Computed values

Hf2ZrS2Te2Se2 in C2/m by r2SCAN (remark: doubtful: it includes the strain energy of another functional's geometry) => Hf2ZrS2Se4–Hf2ZrS2Te4 mixing energy (C2/m endmembers as reference) 4.475 meV atom⁻¹
Hf2ZrS2Te3Se in Cm by LDA (remark: doubtful: it includes the strain energy of another functional's geometry) => Hf2ZrS2Se4–Hf2ZrS2Te4 mixing energy (C2/m endmembers as reference) -1.198 meV atom⁻¹